Computed values

Compound; Symmetry; System; Functional; Remark; Result
Sr2GeO4; P2_1/c, No. 14; vacancy-mediated strontium self-diffusion, ion charge: 2, path: the easiest; r²SCAN on a learned potential's paths; -; migration energy 1.76 eV
rhombohedral AlLaO3; -; N_i diffusion, singly negative; r2SCAN; this method missed its lab check; migration energy for three-dimensional diffusion 1.17 eV
cubic CdSe; F-43m, No. 216; Cd_i diffusion, ion charge: 2, path: the easiest; HSE06 on a learned potential's paths; -; migration energy 0.55 eV
Ba4HfO6; R-3c; O migration by the vacancy mechanism, charge: -2, path: the easiest; r²SCAN on a learned potential's paths; -; migration energy 0.42 eV
InP; -; Sn_i diffusion, net charge 0; HSE06; -; migration energy for three-dimensional diffusion 0.86 eV
Au; -; migration of the Mg_Au–V_Au pair; r2SCAN; -; "migration barrier in all three dimensions 0.50 eV; maximum saddle-point energy of jumps in which the solute moves 0.50 eV; activation energy for diffusion 0.91 eV; vacancy formation energy E_f 0.46 eV; vacancy–solute binding energy (positive values indicate attraction) 0.05 eV"
ZnO; -; Sb_i diffusion, triply positive; r2SCAN; "In r2SCAN a form with the displaced host atom further from the guest, or the host further rearranged, lies up to 0.3 eV below the lowest compact form; this method missed its lab check"; E_m in the (0 0 1) plane 0.95 eV
cubic ZrBaO3; -; vacancy-mediated barium self-diffusion, ion charge: 2, path: the easiest; r²SCAN on a learned potential's paths; -; migration energy 4.22 eV